First-principles data

r²SCAN predicts that the (112) surface of orthorhombic Sc12Cu5In [Immm, orthorhombic] has a surface energy γ of 1.4 J m-2.
r²SCAN predicts that tetragonal Ca2PtN2 [I4/mmm, tetragonal] has a magnetic moment of 0.0 Bohr magnetons per atom.
r²SCAN gives Nb6OsAl [Pm-3] a shear elastic modulus of 89 GPa and a Young's modulus E of 233 GPa.
r²SCAN gives cubic Mn2VGe [Fm-3m, cubic] an average energy of a set of vacancies of 0.52 eV.
r2SCAN+rVV10 predicts that hexagonal Au2Bi3 [P63/mmc, hexagonal] has an E_form of 0.0 eV atom⁻¹.
r2SCAN+rVV10 gives monoclinic Ag2Ga2TeSe3 [C2, monoclinic] a computed band-gap energy of 0.8 eV.
r²SCAN gives the (211) surface of orthorhombic NdPd2Si [Pnma, orthorhombic] a surface energy γ of 1.2 J m-2.
r2SCAN+U gives Er2NpO6 [P42/mnm] a mass per unit volume of 8.64 g/cm3 and an E_hull (compound itself excluded from the hull) of 4 meV/atom.
r²SCAN predicts that tetragonal CuCdGaS3 [I-42d, tetragonal] has an E_form of -0.7 eV atom⁻¹.
r²SCAN predicts that tetragonal GdCo2B2 [I4/mmm, tetragonal] (remark: the magnetic order is undecided) has a magnetic moment of 1.4 Bohr magnetons per atom. Experiment gives it a saturation moment per atom of 1.28 μB.
r2SCAN+U predicts that orthorhombic SrMn3(PO4)3 [Imma, orthorhombic] has a mass per unit volume of 3.75 g/cm3 and an E_hull (compound itself excluded from the hull) of -13 meV/atom.
r²SCAN gives triclinic Rb24Pb7SbF48 [P1, triclinic] (remark: the magnetic order is undecided) a magnetic moment of 0.0 Bohr magnetons per atom.